According to HSE06, tetragonal AgYPd2 (P4/mmm, no. 123) has a B0 of 103 GPa.
At the r²SCAN level, orthorhombic TaPdGeSi (Pmn21, no. 31) shows a B0 of 155 GPa.
According to PBEsol, orthorhombic Hf4Si3Ge (Pmm2, no. 25) has a B0 of 120 GPa.
At the HSE06 level, rhombohedral MgCrCl6 (R-3, no. 148) shows a B0 of 28 GPa.
According to PET-OMAD-S (machine-learned potential), Zn3AgCu2 (P4/mmm) has a B0 of 117 GPa.
At the N12 level, cubic Ti3TaN (Pm-3m, no. 221) shows a B0 of 188 GPa.
At the HSE06 level, cubic Hf2FeCu (Fm-3m, no. 225) shows a B0 of 122 GPa.
At the LDA level, rhombohedral CsAsSTe (R3m, no. 160) shows a B0 of 42 GPa.
At the PBEsol level, tetragonal Cs2GaF5 (P4/mmm, no. 123) shows a B0 of 25 GPa.
According to SevenNet-l3i5 (machine-learned potential), monoclinic Li2YRhO4 (P2/m, no. 10) has a B0 of 91 GPa.
At the PET-OMat-S (machine-learned potential) level, trigonal BaSrPd2P2 (P-3m1, no. 164) shows a B0 of 68 GPa.
According to MACE-MPA-0 (machine-learned potential), tetragonal Sr2AuAl7 (P-4m2, no. 115) has a B0 of 58 GPa.